With LAK, we obtain for Al3Ti2N3O4 (#119) (remark: doubtful) an electronic DOS in a window of about ±0.4 eV centered on the Fermi energy of 0.301 states/eV per atom.

With DFT (PBE), we obtain for CdZnSeTe (#156) (-4.5% uniaxial strain along [1-100]) a volume of 28.9 A^3/atom.

Calculations on Al2NP (R3m) (+2.4% biaxial strain in the (0001) plane) with DFT (PBEsol) yield a frequency of the lowest Γ-point optical mode (negative values denote imaginary frequencies) of 148.9 1/cm.

With PET-MAD-S 1.6 (machine-learned potential), we obtain for CdZn2S3 (R3) (-1% biaxial strain in the (0001) plane) a volume of 21.1 A^3/atom.

Calculations on Hf3Nb3C4 (#156) with r²SCAN+rVV10 (remark: doubtful: it includes the strain energy of another functional's geometry) yield a formation energy of -0.68 eV per atom.

Calculations on Hf7CN6 (#166) (+1% biaxial strain in the (0001) plane) with DFT (PBEsol) yield an electronic DOS in a window of about ±0.4 eV centered on the Fermi energy of 0.283 states/eV per atom, a strain energy of 3.441 meV/atom and an average of the two in-plane principal stresses (tension taken as positive) of 4.845 GPa.

Calculations on NaCa3VO6 (R-3c) with PBE+U yield a magnetic moment per atom of 0.00 μB/atom.

Calculations on InAl2Sb3 (P3m1) (+0.5% uniaxial strain along [1-100]) with DFT (PBE) yield a cell parameter a of 4.514 angstrom, a c-axis length of 11.01 angstrom, a density of 4.579 g/cm3, a mean nearest-neighbor separation of 2.721 angstrom, a shortest Al–neighbor distance in the first coordination shell of 2.687 angstrom and a maximum distance from Al to its first-shell neighbors of 2.741 angstrom.

Calculations on Co2ZrSi6 (#164) (+2% biaxial strain in the (11-20) plane) with DFT (PBE) yield an ε_⊥ (normal to the (11-20) plane) of -1.791 %.

Calculations on HfTe2 (P-3m1) with DFT-LDA (remark: doubtful) yield a Fermi-surface average of v_F of 5.198 10⁵ m/s.

Calculations on hcp silver (#194) (-2% biaxial strain in the (0001) plane) with SCC-DFTB (tight binding) (remark: without LO-TO splitting) yield a top zone-centre optical mode of 110 1/cm.

Calculations on VWGe2Si2 (#123) with DFT (r2SCAN) yield a volume of 13.9 A^3/atom.

With SCAN, we obtain for ZrNb5N6 (#65) an electronic DOS in a window of about ±0.4 eV centered on the Fermi energy of 0.428 states/eV per atom.

Calculations on GaAlB2N4 (P3m1) with SevenNet-0 (machine-learned potential) yield a C44 of 101.2 GPa, a Poisson's ratio (Hill) of 0.308, a Vickers hardness (empirical model) of 17.18 GPa, a polycrystalline longitudinal elastic wave velocity v_l of 9.792 km s⁻¹, a shear sound speed (polycrystalline) of 5.162 km s⁻¹ and an elastic Debye temperature θ_D of 842.8 K.

With DFT (PBEsol), we obtain for MoCoNiSi3 (R3m) (+1.6% biaxial strain in the (0001) plane) an ε_⊥ (normal to the (0001) plane) of -1.429 %.

Calculations on KRbAu2O4 (Amm2) (-3% biaxial strain in the (001) plane, other dimensions held) with DFT (PBEsol) yield a calculated minimum vertical band gap of 1.987 eV.